Calculated properties

ordered Sb$_2$Se$_{0.5}$STe$_{1.5}$ (space group Cm, no. 8) by PBEsol => average nearest-neighbor distance for sulfur atoms 2.536 Å, average nearest-neighbor distance for selenium atoms 2.697 Å
K$_2$Na$_2$H$_4$Se$_3$S (space group Cm, no. 8) by r2SCAN => average nearest-neighbor distance for sulfur atoms 1.347 Å, average nearest-neighbor distance for selenium atoms 1.469 Å